{"formula": "tetragonal MnNiZn6", "sg": "P4/mmm", "xc": "r2SCAN+rVV10", "density of states within about 0.4 eV of the Fermi level [states/eV per atom]": 0.327, "spin polarisation near the Fermi level [%]": -8.02, "largest spin moment on one atom [μB]": 3.607}
{"formula": "trigonal KCdSbCl6", "sg": "P312", "case": "neutral K interstitial (K_i), 27-atom cell, chemical potentials of the pure elements", "xc": "DFT (PBEsol)", "remark": "doubtful: two programs disagree under PBEsol", "formation energy [eV]": -0.70}
{"formula": "hexagonal Zr2V3Pt", "sg": "P6_3/mmc", "case": "(10-10)-oriented surface, 8.8 Å thick layer", "xc": "r2SCAN+SOC", "remark": "doubtful: it includes the strain energy of another functional's geometry", "surface energy [J/m²]": 2.43}
{"formula": "tetragonal ZrCoSi", "sg": "P4/nmm", "case": "As at the Si position (As_Si), 1 out of 8", "xc": "r2SCAN+rVV10", "substitution energy [eV]": -0.29}